La2YSn (P4/mmm), neutral Y-on-Sn antisite, 32-atom cell | r²SCAN+D3(BJ)-ATM | near-Fermi-level density of states (DOS, window half-width ≈ 0.4 eV): 1.146 states/eV per atom
Ba2Ag3In6 (P31m), neutral In_Ba center, 33 atoms per supercell | DFT-r2SCAN | near-Fermi-level density of states (DOS, window half-width ≈ 0.4 eV): 0.463 states/eV per atom
Mo3Si5C8 (R3m), P_Si center (site 4 of 5), doped with 20% phosphorus | DFT-r2SCAN | near-Fermi-level density of states (DOS, window half-width ≈ 0.4 eV): 0.418 states/eV per atom
YAl2In3Te6 (C2/m) | mBEEF | near-Fermi-level density of states (DOS, window half-width ≈ 0.4 eV): 0.177 states/eV per atom
Ga2GeO (Fdd2) | DFT-PBEsol | near-Fermi-level density of states (DOS, window half-width ≈ 0.4 eV): 0.114 states/eV per atom
Ta4CuTe4Se4 (F-43m), neutral Se_Te center, 52 atoms per supercell | TM | near-Fermi-level density of states (DOS, window half-width ≈ 0.4 eV): 0.686 states/eV per atom
Ti2ZnAl (P4/mmm), neutral Ti vacancy, 32-atom cell | TM | near-Fermi-level density of states (DOS, window half-width ≈ 0.4 eV): 0.927 states/eV per atom
Ti4ZnN3 (P63/mmc), Bi_Ti center (6-fold site), doped with 3.12% bismuth | DFT-r2SCAN | near-Fermi-level density of states (DOS, window half-width ≈ 0.4 eV): 0.456 states/eV per atom
HfCoSn (P-62c), neutral Sn_Co center (9-fold site), 36 atoms per supercell | DFT-PBEsol | near-Fermi-level density of states (DOS, window half-width ≈ 0.4 eV): 0.517 states/eV per atom
V3Al (Pm-3n), Ge_Al center, doped with 25% germanium | BLYP | near-Fermi-level density of states (DOS, window half-width ≈ 0.4 eV): 1.452 states/eV per atom | spin polarisation near the Fermi level: -5.42 % | M_tot per cell: 3.484 μB | largest local magnetic moment (spin contribution): 0.234 μB
Pt5Ag6 (C2/m) | HSE12 | near-Fermi-level density of states (DOS, window half-width ≈ 0.4 eV): 0.325 states/eV per atom
PtPd4Ni4 (I4/mmm), Au substituting for Ni, 1 in 12 | DFT-PBEsol | near-Fermi-level density of states (DOS, window half-width ≈ 0.4 eV): 1.469 states/eV per atom | spin polarisation near the Fermi level: -49.79 % | M_tot per cell: 13.12 μB | largest local magnetic moment (spin contribution): 0.828 μB
ordered Zr2.5Ti0.5Pd5 (I4mm) | DFT-PBEsol | near-Fermi-level density of states (DOS, window half-width ≈ 0.4 eV): 0.628 states/eV per atom | highest Γ-point phonon frequency of the simulation cell: 235.6 cm-1
V6AlSn (Pm-3) | WC | near-Fermi-level density of states (DOS, window half-width ≈ 0.4 eV): 1.427 states/eV per atom
Mg2Zr5ScRu4 (I4/mmm) | DFT-r2SCAN | near-Fermi-level density of states (DOS, window half-width ≈ 0.4 eV): 0.538 states/eV per atom | ΔE_mix vs. P4/mmm MgSc3Ru2 and P4/mmm MgZr3Ru2: -0.514 meV/atom
MgZr2In (P4/mmm), Sn_In center, 1 in every 8 substituted | r²SCAN+SOC | near-Fermi-level density of states (DOS, window half-width ≈ 0.4 eV): 0.778 states/eV per atom
Pt11Al5 (P2/m) | DFT-HSE06 | near-Fermi-level density of states (DOS, window half-width ≈ 0.4 eV): 0.287 states/eV per atom
Sr4Au5Ge3 (Cm) | DFT-HSE06 | near-Fermi-level density of states (DOS, window half-width ≈ 0.4 eV): 0.238 states/eV per atom
Mo3VSe3Te5 (P3m1) | rVV10 | near-Fermi-level density of states (DOS, window half-width ≈ 0.4 eV): 0.193 states/eV per atom | spin polarisation near the Fermi level: -19.89 % | largest local magnetic moment (spin contribution): 0.882 μB
Zr3IrN (Cmcm), neutral Ir vacancy, 30-atom cell | DFT-HSE06 | near-Fermi-level density of states (DOS, window half-width ≈ 0.4 eV): 0.457 states/eV per atom
Ti3TaWC5 (R3m), neutral Ti_Ta center, 40 atoms per supercell | r²SCAN+SOC | near-Fermi-level density of states (DOS, window half-width ≈ 0.4 eV): 0.281 states/eV per atom
Sc5BiSb3Te (Cm) | DFT-r2SCAN | near-Fermi-level density of states (DOS, window half-width ≈ 0.4 eV): 0.315 states/eV per atom | ΔE_mix vs. I4/m Sc5Bi4Te and I4/m Sc5Sb4Te: 0.696 meV/atom
La2BiS (R-3m), Sr_La center, 1 in every 14 substituted | DFT-PBEsol | near-Fermi-level density of states (DOS, window half-width ≈ 0.4 eV): 0.450 states/eV per atom
WSi2O6 (C2/c), Mo substituting for W, 1 in 4 | DFT-PBEsol | near-Fermi-level density of states (DOS, window half-width ≈ 0.4 eV): 0.124 states/eV per atom